Calculated properties

| Crystal | Functional | Remark | Formation energy when neutral (from bcc Fe, bcc W and solid Se) [eV] |
|---|---|---|---|
| Fe on W's site beside a vacancy of Se in free-standing monolayer 2H-WSe2 | HSE06 | a hybrid suits the metal reservoir poorly; not checked against measurements | 4.69 |